compound & space group & case & functional & remark & theoretical widest gap near the Fermi level [eV] & theoretical gap between filled and empty levels [eV] \\
\hline
Cd7ZnS7Te & R3m & neutral interstitial S (S_i), periodic cell with 48 atoms & HSE & doubtful: the cell, or its vacuum, may be too small for this result & 1.197 & 1.197 \\